crystal  symmetry  lab value  functional  calculated least direct gap [eV]
zinc silicon phosphide (ZnSiP<sub>2</sub>)  Pna2<sub>1</sub>  ZnSiP2 (chalcopyrite, I-42d): smallest direct gap = 2.98 eV (A transition, pseudodirect material)  hybrid DFT (HSE06)  2.22